Q: What does PET-OMat-S (machine-learned potential) give for ZrHfO4 [P-4m2] (+1% biaxial strain in the (001) plane)?
A: The lowest optical-branch frequency at the BZ center (negative for an imaginary mode) is 50.16 1/cm.

Q: What does optB88-vdW give for ZrO2 [P42/nmc] (+3.6% biaxial strain in the (001) plane, other dimensions held)?
A: The lowest optical-branch frequency at the BZ center (negative for an imaginary mode) is -73.79 1/cm.

Task: estimate the PET-OMat-S (machine-learned potential) result for B₅As₂Sb₃ [R3m].
Answer: lowest optical-branch frequency at the BZ center (negative for an imaginary mode) 69.07 1/cm

Task: estimate the PBEsol result for Ti₈Mo₄CN₃ [P3̄m1].
Answer: lowest optical-branch frequency at the BZ center (negative for an imaginary mode) -76.85 1/cm

Q: What does PET-MAD-S 1.6 (machine-learned potential) give for ordered ZnS₀.₅Se₀.₅ [P3m1]?
A: The lowest optical-branch frequency at the BZ center (negative for an imaginary mode) is 47.97 1/cm.

Q: What does SevenNet-0 (machine-learned potential) give for CsMgCl3 [R-3m]?
A: The lowest optical-branch frequency at the BZ center (negative for an imaginary mode) is 35.27 1/cm.

Task: estimate the PET-OMAD-S (machine-learned potential) result for Ga₇AlP₃As₅ [Pm].
Answer: lowest optical-branch frequency at the BZ center (negative for an imaginary mode) 48.79 1/cm

Q: What does PBE+D3(BJ) give for TaWS₂Se₂ [P6̄m2]?
A: The lowest optical-branch frequency at the BZ center (negative for an imaginary mode) is 24.03 1/cm.

Task: estimate the PET-OMat-S (machine-learned potential) result for In₂Al₂SbAs₃ [Pm].
Answer: lowest optical-branch frequency at the BZ center (negative for an imaginary mode) 51.17 1/cm

Task: estimate the PET-MAD-S 1.6 (machine-learned potential) result for Zn2SeTe [P3m1].
Answer: lowest optical-branch frequency at the BZ center (negative for an imaginary mode) 50.45 1/cm

Q: What does CHGNet 0.3.0 (machine-learned potential) give for Li2VNbO6 [R3]?
A: The lowest optical-branch frequency at the BZ center (negative for an imaginary mode) is 151.5 1/cm.

Q: What does PBEsol give for ordered GeS₀.₅Te₀.₅ [Pm] (under +4.5% shear between [001] and [010])?
A: The lowest optical-branch frequency at the BZ center (negative for an imaginary mode) is 56.09 1/cm.

Q: What does PBE+D3(BJ) give for ZrPtS₄ [P3m1]?
A: The lowest optical-branch frequency at the BZ center (negative for an imaginary mode) is 27.25 1/cm.

Q: What does PET-OMat-S (machine-learned potential) give for K₃Na₃Li₆As₄ [Cm]?
A: The lowest optical-branch frequency at the BZ center (negative for an imaginary mode) is 37.89 1/cm.

Task: estimate the PET-MAD-S 1.6 (machine-learned potential) result for MoRu [P6̄m2].
Answer: lowest optical-branch frequency at the BZ center (negative for an imaginary mode) 117.0 1/cm

Q: What does PBE give for Cs₂HF [R3̄m] (uniaxially strained by +2.4% along [0001], zero transverse strain)?
A: The lowest optical-branch frequency at the BZ center (negative for an imaginary mode) is 34.14 1/cm.

Task: estimate the PBEsol result for Mg₅ZnO₆ [Cmmm] ((001) in-plane biaxial strain of -0.5%).
Answer: lowest optical-branch frequency at the BZ center (negative for an imaginary mode) 168.1 1/cm, orientationally averaged electronic relative permittivity εr,∞ 3.491 and n∞ (orientational average) 1.868

Task: estimate the PET-OMAD-S+D3(BJ) (machine-learned potential) result for InGaS2 [P-6m2].
Answer: lowest optical-branch frequency at the BZ center (negative for an imaginary mode) 17.58 1/cm

Q: What does PBEsol give for wurtzite AlP [P6₃mc]?
A: The lowest optical-branch frequency at the BZ center (negative for an imaginary mode) is 99.07 1/cm.

Q: What does MACE-MPA-0 (machine-learned potential) give for W₅N₆ [P6₃/mcm]?
A: The lowest optical-branch frequency at the BZ center (negative for an imaginary mode) is -57.12 1/cm.

Task: estimate the PBEsol result for NbP [I4₁md] (-3% (001) biaxial strain, out-of-plane dimension fixed).
Answer: lowest optical-branch frequency at the BZ center (negative for an imaginary mode) 194.9 1/cm

Q: What does MACE-MPA-0 (machine-learned potential) give for a 2D sheet of Ge₂PBr (biaxial strain ε∥ = +2%)?
A: The lowest optical-branch frequency at the BZ center (negative for an imaginary mode) is -49.63 1/cm.

Q: What does LDA give for In₂CO [P6̄m2]?
A: The lowest optical-branch frequency at the BZ center (negative for an imaginary mode) is 110.0 1/cm.

Task: estimate the PBEsol result for CSi₇ [Amm2].
Answer: lowest optical-branch frequency at the BZ center (negative for an imaginary mode) 83.64 1/cm